DFT results

| compound | symmetry | method | lowest d–d excitation energy from the Bethe–Salpeter equation [eV] |
|---|---|---|---|
| SrCu2O3 | Cmmm | the spin-polarised Bethe-Salpeter equation (on G0W0's levels from HSE06) | 2.18 |
| tetragonal Sr2NiWO6 | - | the spin-polarised Bethe-Salpeter equation (on G0W0's levels from HSE06) | 1.41 |